Simulation summary

At the HSE06 hybrid DFT level, the (1 1 0) surface of MgYPt$_{2}$ [Fm$\bar{3}$m, cubic] (7.0 Å thin film) (remark: doubtful) shows a work function of 3.66 eV.
At the MS-PBEl level, a slab cut parallel to the (10$\bar{1}$0) plane of Be$_{2}$Re (~11 Å thick) shows a work function of 4.49 eV.
At the r2SCAN meta-GGA level, the (0 1 0) surface of RuCoNi [Pmm2, orthorhombic] (8.9 Å thin film) (remark: doubtful) shows a work function of 4.68 eV.
According to GGA-PBEsol, the (1 0 1) surface of Hf$_{4}$IrAs [P4/mcc, tetragonal] (4.2 Å thin film) has a work function of 3.92 eV.
According to r2SCAN meta-GGA, the (0 1 0) surface of FeIrB [Fdd2, orthorhombic] (9.7 Å thin film) has a work function of 5.22 eV.
At the HISS level, the (1 1 0) surface of Zr$_{2}$CoNiSb$_{2}$ [I$\bar{4}$2d, tetragonal] (4.3 Å thin film) shows a work function of 3.87 eV.
At the HSE06 hybrid DFT level, the (001) surface of Ti8Al [I4/mmm] (3.9 Å film) shows a work function of 3.58 eV.
At the GGA-PBEsol level, a slab cut parallel to the (001) plane of Ca$_{3}$Ni$_{4}$In$_{4}$ (thickness t ≈ 8 Å (ordered-cell indices), Tl substitution at the outermost In sites) shows a work function of 4.09 eV.
According to r²SCAN+SOC, the (1 1 0) surface of Ti$_{3}$Mo$_{2}$Pt [P4/mmm, tetragonal] (4.4 Å thin film) has a work function of 4.41 eV.
At the GGA-PBEsol level, the (001) surface of CuIn2Sb2 [P21/c] (11.2 Å film) shows a work function of 3.94 eV.
According to v2-sregTM, the (1 0 1) surface of Sc$_{3}$ZrPd$_{2}$ [P4/mmm, tetragonal] (12.6 Å thin film) has a work function of 3.88 eV.
According to HSEsol, the (11$\bar{2}$0) surface of Ti$_{3}$VCN$_{3}$ [R3m, rhombohedral] (7.4 Å thin film) has a work function of 3.39 eV.